First-principles data

| crystal | symmetry | case | theory | remark | result |
|---|---|---|---|---|---|
| Hf2TiSe4Te2 | P3m1 | +2.4% biaxial strain in the (0001) plane | DFT (LDA) | doubtful | D(E) averaged from about 0.2 eV below to about 0.2 eV above EF 0.191 states/eV per atom |
| Pb3Sn2S2Se3 | R-3m | +1% biaxial strain in the (10-10) plane | DFT-PBE | - | volume 28 Å³ per atom |
| Sr2HfTiO6 | P4/mmm | -0.8% biaxial strain in the (001) plane | DFT-PBEsol | - | strain energy per atom 2.329 meV atom⁻¹; ⟨σ∥⟩ (tension positive) -3.419 GPa |
| Cd2Re2O7 | Fd-3m, #227 | - | DFT-PBE | - | D(E) averaged from about 0.4 eV below to about 0.4 eV above EF 0.568 states/eV per atom; spin polarisation in the vicinity of the Fermi level -5.92 %; maximum local spin moment 0.301 μB |
| Ca2SnZrO6 | Fm-3m | - | DFT-r2SCAN | - | mass density 4.781 g/cm³; mean NN distance 2.190 angstrom; cell length a 8.125 angstrom; avg. NN distance at the Ca site (12 neighbors) 2.873 angstrom |
| Be3ZnO4 | Amm2 | - | DFT-PBE | - | lowest optical-branch frequency at the BZ center (negative for an imaginary mode) 110.4 cm-1 |
| 39R-silicon carbide | R3m, #160 | (11-20)-plane biaxial strain: +1.5% | MACE-MPA-0 (machine-learned potential) | - | strain energy per atom 7.475 meV atom⁻¹; ⟨σ∥⟩ (tension positive) 7.431 GPa |
| Co4NiAl5 | P4/m, #83 | - | DFT-PBE | - | magnetization M 0.1 Bohr magnetons per atom |
| CsTlGe2Cl6 | P4/mmm, #123 | - | MACE-MPA-0 (machine-learned potential) | - | lowest optical-branch frequency at the BZ center (negative for an imaginary mode) -135.6 cm-1 |
| Al3NP2 | P3m1, #156 | - | DFT-PBE | - | volume 17 Å³ per atom |
| HgMnTe2 | R3m, #160 | - | rSCAN | not the ground state | maximum local spin moment 4.327 μB |
| Hf3GeO8 | Pmmm, #47 | - | HSE06@PBE | - | theoretical E_gap 3.4 eV |
| SbBP2 | R3m, #160 | P = 4.5 GPa | AM05 | - | electronic density of states at the Fermi level N(EF) 0.242 states/eV per atom; average band velocity magnitude at EF 13.11 10⁵ m/s |
| LuTaS2Se2 | - | nanosheet, +0.5% in-plane biaxial strain | RPBE | - | strain energy per atom 0.228 meV atom⁻¹; avg. in-plane σ2D (tension > 0) 0.348 N/m |
| CaPbHf2O6 | P4/mmm, #123 | - | DFT-PBEsol | - | isotropic shear modulus μ (Hill approximation) 83.73 GPa; isotropic Young's modulus in the Voigt–Reuss–Hill (VRH) scheme 217.3 GPa; elastic stiffness coefficient c11 371.5 GPa; elastic stiffness coefficient c12 82.46 GPa; elastic stiffness coefficient c13 82.51 GPa |
| titanium orthosilicate | R-3m, #166 | - | DFT-PBE | - | mass density 1.853 g/cm³; mean NN distance 1.674 angstrom; cell length a 5.628 angstrom; c 27.44 angstrom; avg. NN distance at the Ti site (4 neighbors) 1.812 angstrom |